Simulation summary

formula & symmetry & method & result \\
\hline
Al₄NP₂Sb & No. 25 & PBEsol & density of states within about 0.4 eV of the Fermi level 0.133 states/eV per atom \\
Ni₄Pt₅ & No. 139 & PBEsol & elastic constant C13 210.2 GPa; elastic constant C33 311.5 GPa; elastic constant C44 127.5 GPa; largest spin moment on one atom 0.711 μB; Poisson's ratio (Hill average) 0.339; longitudinal speed of sound in a polycrystal 4.702 km/s \\